Simulation summary

Task: estimate the MS1 result for Ni₆TaHf (P-6m2).
Answer: near-Fermi-level density of states (DOS, window half-width ≈ 0.2 eV) 0.449 states/eV per atom

Task: estimate the optB86b-vdW result for Ga₃AsSb₂ (P3m1) (under 6 GPa).
Answer: near-Fermi-level density of states (DOS, window half-width ≈ 0.2 eV) 0.028 states/eV per atom

Task: estimate the LDA result for Ga₂CuZr (P4/nmm).
Answer: near-Fermi-level density of states (DOS, window half-width ≈ 0.2 eV) 0.375 states/eV per atom

Q: What does r2SCAN give for Ni₂B (I4/mcm) (uniaxial strain ε = -2.4% along [001])?
A: The near-Fermi-level density of states (DOS, window half-width ≈ 0.2 eV) is 0.607 states/eV per atom, the energy difference ΔE with respect to the unstrained lattice is 4.847 meV per atom and the longitudinal stress in uniaxial tension (+) or compression (−) is -7.592 GPa.